Calculated properties

1. ZrNb3C2N2 (P3m1), (11-20) surface, 4.6 Å film: PET-OMat-S (machine-learned potential) specific surface energy 2.55 J/m²
2. (010)-oriented CaHfPt2 surface (Amm2, orthorhombic), 5.1 Å thick layer: DFT-LDA specific surface energy 1.61 J/m²